Calculated properties

## LiTiPtIn (space group F-43m), temperature: 600, bands: hse06, carriers: holes, doping: 19
AMSET without the carriers' screening of phonons (r2SCAN's bands fitted to HSE06's, with spin-orbit coupling) results
AMSET-calculated hole mobility μh at 600 K: 14 cm²/Vs
AMSET hole mobility along the second-best axis at 600 K: 14 cm²/Vs
ratio of POP to total scattering rate for holes in the pristine crystal at T = 600 K: 88 %
intrinsic hole–polar-phonon scattering rate at 600 K: 77.1 per ps
hole drift mobility μ computed using AMSET at a carrier density of 10¹⁹ cm⁻³ and 600 K: 13 cm²/Vs
electrical conductivity σ computed with AMSET for 10¹⁹ cm⁻³ hole doping at 600 K: 21 S/cm

## SrCaVMoO6 (space group Pc)
r²SCAN results
magnetic moment: 0.00 μB/atom

## Sr2Pb intermetallic (space group P63/mmc, hexagonal)
HSE06 results
calculated VBM–CBM gap: 0.00 eV

## BSO4F (space group P3)
GW (G0W0@r2SCAN) results
calculated VBM–CBM gap: 11.14 eV

## La3CBr6 (space group P-1)
r²SCAN results
atomic volume: 34.5 A^3/atom

## Sc2Mg12N3 (scandium magnesium nitride) (space group R-3m, rhombohedral)
PBEsol results
atomic volume: 18.5 A^3/atom

## LaN (lanthanum nitride) (space group I4mm, tetragonal), temperature: 300
r²SCAN results
phonon thermal conductivity κph in the direction where it is highest, from the Boltzmann equation with r2SCAN at 300 K: 7.02 W/(m K)
average lattice thermal conductivity κL at 300 K without isotope scattering (Boltzmann transport equation, r2SCAN): 6.68 W/(m K)
r2SCAN BTE 4ph share of heat-carrying phonon scattering at T = 300 K: 14.0 %
phonon mean free path at which the normalized cumulative κL reaches 0.5 (BTE with r2SCAN, T = 300 K): 7.9 nm
phononic thermal conductivity κph parallel to the crystallographic a axis at 300 K from the BTE at the r2SCAN level: 7.02 W/(m K)
lattice thermal cond. κ_latt ∥ b (T = 300 K, r2SCAN, Boltzmann eq.): 7.02 W/(m K)

## Cu3ScSe3 (space group R-3), temperature: 300, bands: hse06, carriers: electrons, doping: 19
r2SCAN's bands fitted to HSE06's (with spin-orbit coupling) results
HSE06 band gap of the underlying bands, including spin–orbit coupling: 1.54 eV

## ZnMn4FeN6 (zinc manganese iron nitride) (space group C2/m, monoclinic)
r²SCAN results
largest atomic magnetic moment: 3.30 Bohr magnetons
magnetic polarization J: 0.00 T
magnitude of the spin polarisation P at the Fermi energy: 0.00 %
FM stabilisation energy against the most favourable competing order: -60 meV per magnetic atom

## Sr4CdSi7 (strontium cadmium silicide) (space group Fmm2, orthorhombic)
r²SCAN results
relative width of the superconducting gap distribution on the Fermi surface in r2SCAN, with any spin-orbit coupling correction: 36 %
r2SCAN London penetration depth λL in the clean limit, including any SOC correction: 71 nm
coherence length ξ of the defect-free superconductor from r2SCAN, with any correction for spin-orbit interaction: 67 nm
λ × mean-squared phonon energy from r2SCAN (SOC correction included, if any): 332 meV²
logarithmic moment ω_log of the Eliashberg spectral function at the r2SCAN level, after any spin-orbit correction: 14.0 meV

## pyrope garnet Al2Mg3Si3O12
r²SCAN results
D_calc: 3.57 g/cm3
ΔE vs. competing phases: 17 meV/atom
energy of cohesion: 6.13 eV atom⁻¹
experiment: density 3.582 g/cm³ (pyrope, natural mineral, specific gravity)

## LiCrTe2O6 (space group P3, trigonal)
r2SCAN+U results
D_calc: 5.02 g/cm3
ΔE vs. competing phases: 17 meV/atom

## FeCrO4H2 (space group R3m, rhombohedral)
r2SCAN+rVV10 results
heat of formation: -1.69 eV atom⁻¹

## β-B2O3 (space group Cmc21), temperature: 300
r²SCAN results
κL,c(300 K) from DFT (r2SCAN) + phonon BTE: 113.41 W/(m K)
experiment: B2O3 (amorphous): thermal conductivity 0.58 W/(m K) (300 K)

## Ni3Be2Si4 (nickel beryllium silicide) (space group Imm2, orthorhombic)
linear response in PBEsol results
electron-phonon coupling constant: 0.63

## Mg2Al2O5 (magnesium aluminum oxide) (space group P-3m1, trigonal)
HSE06 results
calculated VBM–CBM gap: 3.85 eV